RuNi3Si8 [Fmmm], neutral Ni self-interstitial (Ni_i), 24-atom cell
functional: DFT (PBEsol)
electronic density of states near the Fermi level (within about 0.4 eV): 0.233 states/eV per atom

Te2Se [R3m]
functional: r²SCAN+D4
harmonic mean of the directional hole effective masses: 0.347 m0